Calculated properties

MgCuS4 in P21/c by r2SCAN -> enthalpy of formation -0.6 eV per atom
lithium pertechnetate (LiTcO4) in Cmcm by r2SCAN -> density ρ 3.58 g/cm³, formation energy with respect to competing phases 6 meV per atom, cohesion energy 4.99 eV per atom
antimonyl bromide (SbOBr) in P21/m by r2SCAN with independent particles and HSE06's gap -> α(350 nm) 16.98 per μm
AlAgCu2Pt7O2 in R3m by r2SCAN+rVV10 -> enthalpy of formation -0.7 eV per atom
Li2CaF4 in I4/mmm, compare: mixture by LDA against the same mixture -> energy above the competing phase assemblage in the local-density approximation 29 meV per atom
CsZnTaTe4 in I-4 by r2SCAN, of the electrons alone, at long wavelengths -> refraction index 2.411, birefringence δ 0.261
NaKSb2S4 in P2/c by r2SCAN+rVV10 -> modulus of rigidity (G) 11.6 GPa, E-modulus 30.2 GPa
AuBiO3 in Pnma by r2SCAN -> enthalpy of formation -0.8 eV per atom